CsCd4As3 (P4/mmm); r²SCAN; mass density 5.96 g cm⁻³; energy relative to the most stable decomposition products -14 meV/atom; cohesive energy Ec 2.06 eV atom⁻¹
CsCuO2 (Cmcm); r2SCAN+U; mass density 4.33 g cm⁻³
Ca6PtHg3 (Immm); r²SCAN; mass density 6.01 g cm⁻³; energy relative to the most stable decomposition products 27 meV/atom; cohesive energy Ec 2.56 eV atom⁻¹; Fermi-level density of states 0.55 per eV per atom
LiBiO2 (C2/c); r²SCAN; mass density 6.08 g cm⁻³; energy relative to the most stable decomposition products 55 meV/atom; cohesive energy Ec 3.93 eV atom⁻¹